First-principles data

PtPdAuGa (#99) by GGA-PBEsol -> bulk modulus 195 GPa